Simulation summary

[DFT (PBE)] Cs2PbSnI6 [P4/mmm]: formation energy from the elements = -1.11 eV per atom
[MS2] cubic GaP, neutral gallium vacancy, 32-atom cell, Ga-rich (remark: doubtful: it includes the strain energy of another functional's geometry): formation enthalpy = 4.50 eV